Simulation summary

formula  case  functional  remark  stable charge with the Fermi level at the VBM of diamond [e]  stable charge with the Fermi level at the CBM of diamond [e]
C dangling-bond defect with three C back-bonds near the SiO₂/diamond(111) interface  0.9 Å into the diamond from interface 2  HSE06  one site in one model; shallow levels aren't counted  1  -1